Simulation summary

rhombohedral ordered PbSe$_{0.5}$Te$_{0.5}$ (11$\bar{2}$0) in R$\bar{3}$m, film 9.0 angstroms in thickness | TPSS | electron affinity χ 3.67 eV
monoclinic N$_{2}$Nb$_{3}$P$_{2}$Ta in Pm | revTPSS (remark: doubtful: it includes the strain energy of another functional's geometry) | mixing energy relative to TaNb$_{3}$N$_{4}$ and TaNb$_{3}$P$_{4}$ in the Pmm2 structure 144.7 meV per atom
orthorhombic intermetallic Ir$_{3}$Pt (010) in Pmmn, film 3.8 angstroms in thickness | DFT (PBEsol) | average nearest-neighbour interatomic distance 2.593 Å | film thickness (nucleus to nucleus) 2.275 Å | separation of the closest pair of atoms 2.565 Å
tetragonal lanthanum nickel phosphide (LaNi$_{2}$P$_{2}$) in I4/mmm | DFT (PBEsol) | electronic DOS in a window of about ±0.4 eV centered on the Fermi energy 0.467 states/eV per atom